Computed values

When a (110)-oriented surface of orthorhombic Bi2O2S (Pnnm) (Bi-terminated, with O beneath, from the bulk band edges) is calculated with HSE06, the electron affinity is 3.4 eV.

We ran r2SCAN with HSE06 band edges on C on the O site in zincite (ZnO) and found that its zero phonon line (hole capture at charge 0) is 1.35 eV, its relaxation energy (hole capture at charge 0) is 0.50 eV, its mean phonon energy (hole capture at charge 0) is 42 meV, its lower bound on the Huang Rhys factor (hole capture at charge 0) is 11.9, its classical barrier to nonradiative capture (hole capture at charge 0) is 0.37 eV and its emission peak if radiative (hole capture at charge 0) is 0.85 eV.

When a missing Se atom in monoclinic PdGeSeS2 (C2/m) is calculated with r2SCAN+rVV10 with HSE06 band edges (remark: further charges may be stable), the transition level above valence band (0/-1) is 1.58 eV, the transition level below conduction band (0/-1) is 0.46 eV, the transition level above valence band (-1/-2) is 1.80 eV and the transition level below conduction band (-1/-2) is 0.25 eV.

When Li on Mg's site in MgTeO4 (P2/c) (in equilibrium with the phases into which the crystal would decompose) is calculated with r2SCAN with HSE06 band edges (remark: further charges may be stable), the formation energy with Fermi level in mid gap is 1.59 eV.